Simulation summary

hexagonal TaSnSe2 (P-6m2) was studied in MACE-MPA-0 (machine-learned potential), where its c44 equals 8.10 GPa and its ν (Hill average) equals 0.335.